Calculated properties

Compound	Case	Functional	Remark	Adsorption energy for molecular (undissociated) adsorption, negative if favorable [eV]
amorphous SiO2 with 4.1 OH per nm²	methoxytrimethylsilane adsorbed, 1.45 nm² cell	r²SCAN+rVV10	not checked against measurements; one patch of a glass that a learned potential made; the slab has a lower form	-1.04
clean Ru(0001)	tetrakis(dimethylamido)hafnium adsorbed on a full inhibitor layer of CF3COOH (bound by CF3COOH → C2O2F3* + ½ H2; 6.3 per nm²), less one molecule per cell,, in-plane cell area 1.57 nm²	optB88-vdW//r²SCAN+rVV10	not checked against measurements; the adsorbed precursor is ionized, so this holds only at about one per cell	-1.11
clean Co(0001)	MoO2Cl2 adsorbed on a full inhibitor layer of 3-hexyne (bound by hexyne → C6H9* + ½ H2; 3.4 per nm²), in-plane cell area 1.47 nm²	optB88-vdW//r²SCAN+rVV10	not checked against measurements	-0.48
amorphous Si3N4 with 4.3 NH2 and 4.3 NH per nm²	RuO4 adsorbed on a full inhibitor layer of acetylacetone (enol) (bound by Hacac + NH2* → C5H7O2* + NH3; 3.4 per nm²), less one molecule per cell,, 1.16 nm² cell	optB88-vdW//r²SCAN+rVV10	not checked against measurements; one patch of a glass that a learned potential made; the slab has a lower form	-0.69
clean W(110)	HfCl4 adsorbed on a full inhibitor layer of thiophene (bound by thiophene → C4H4S*; 2.7 per nm²), in-plane cell area 1.48 nm²	r²SCAN+rVV10	not checked against measurements	-0.80
bare Cu(111)	(cyclopentadienyl)tris(dimethylamido)hafnium adsorbed on a full inhibitor layer of pyrrole (bound by pyrrole → C4H4N* + ½ H2; 4.0 per nm²), less one molecule per cell,, 1.48 nm² cell	r²SCAN+rVV10	not checked against measurements	-1.17
Mo(110) with a (2×1) overlayer of 0.5 ML O in threefold hollow sites	tricarbonyl(2,3-dimethylbutadiene)ruthenium adsorbed, in-plane cell area 1.12 nm²	RPBE//r²SCAN+rVV10	not checked against measurements; includes a rearrangement of the surface	0.68
amorphous Al2O3 with 7.2 OH per nm²	H2 adsorbed on a full inhibitor layer of trichloro(propyl)silane (bound by Si(nPr)Cl3 + H* → SiC3H7Cl2* + HCl; 2.7 per nm²), 1.11 nm² cell	rev-vdW-DF2//r²SCAN+rVV10	r2SCAN+rVV10 missed its lab check on layers' densities and losses; one patch of a glass that a learned potential made; the slab has a lower form	-0.12
bare (001) face of TiSi2 in the C54 structure (Strukturbericht notation)	MoO2Cl2 adsorbed on a full inhibitor layer of butanal (bound by butanal → C4H7O* + H*; 3.8 per nm²), less one molecule per cell,, in-plane cell area 1.57 nm²	r²SCAN+rVV10	not checked against measurements; includes a rearrangement of the surface; the slab has a lower form	-3.37
clean TiN(100)	RuO4 adsorbed on a full inhibitor layer of butylphosphonic acid (bound by BuPO3H2 → PC4H10O3* + ½ H2; 5.6 per nm²), in-plane cell area 1.78 nm²	r²SCAN+rVV10	not checked against measurements; the adsorbed precursor is ionized, so this holds only at about one per cell	-0.85
clean Pt(111)	MoCl5 adsorbed on a full inhibitor layer of trimethoxy(propyl)silane (bound by Si(nPr)(OMe)3 → SiC6H15O3* + ½ H2; 1.8 per nm²), in-plane cell area 1.67 nm²	rev-vdW-DF2//r²SCAN+rVV10	not checked against measurements; it binds more strongly between the inhibitors; the adsorbed precursor is ionized, so this holds only at about one per cell	-1.12
hydroxylated m-ZrO2(-111) surface (4.5 bridging OH/nm²)	H2 adsorbed on a full inhibitor layer of (dimethylamino)trimethylsilane (bound by SiMe3(NMe2) + H* → SiC3H9* + C2H7N; 3.0 per nm²), in-plane cell area 1.33 nm²	r²SCAN+rVV10	this method missed its lab check on layers' densities and losses	-0.03
a-HfO2 with an OH site density of 6.7 sites/nm²	HfCl4 adsorbed on a full inhibitor layer of ethanol (bound by EtOH + OH* → C2H5O* + H2O; 5.9 per nm²), in-plane cell area 1.19 nm²	optB88-vdW//r²SCAN+rVV10	not checked against measurements; one patch of a glass that a learned potential made	-0.73
amorphous WO3 surface bearing 4.1 OH groups per square nanometer, a model of the native oxide on W metal	bis(dimethylamino)dimethylsilane adsorbed, in-plane cell area 1.46 nm²	optB88-vdW//r²SCAN+rVV10	not checked against measurements; one patch of a glass that a learned potential made	-1.40
amorphous Ta2O5 with 4.7 OH per nm²	MoCl5 adsorbed, 1.27 nm² cell	rev-vdW-DF2//r²SCAN+rVV10	not checked against measurements; includes a surface proton's move; one patch of a glass that a learned potential made; the slab has a lower form	-2.26
bare Si0.5Ge0.5(100) in the p(2×2) buckled-dimer reconstruction	PH3 adsorbed, in-plane cell area 1.22 nm²	HSE06-D3(BJ)//r²SCAN+rVV10	not checked against measurements; one random arrangement of the alloy	-1.38